First-principles data

Formula & Space group & Case & Method & Remark & e²Qq/h of ³³S [MHz] & ∫(ρ↑ − ρ↓) dV over the atom's Voronoi cell [electrons] \\
\hline
monoclinic hafnium oxide & P21/c & Ca_Hf–S_O complex, charge -1, spin 1/2, on the O site with 3 Hf at a mean 2.08 Å, about C1 symmetry, nucleus: S with 2 O at 2.35 to 2.57 Å, 3 Hf at 2.43 to 2.75 Å and 1 Ca at 2.90 Å, part of the defect and with the most spin & PBEsol on HSE06 geometries & this charge is never the stable one & -27.8 & 0.526 \\
beta-gallium oxide & - & S_O–S_O complex, charge +1, spin 1/2, on the O site with 3 Ga at a mean 1.91 Å and the O site with 3 Ga at a mean 1.91 Å, about Ci symmetry, nucleus: S with 3 Ga at 2.22 to 2.36 Å and 1 S at 2.44 Å, part of the defect and with the most spin, mean of 2 alike & PBEsol on HSE06 geometries & this charge is never the stable one & -18.4 & 0.340 \\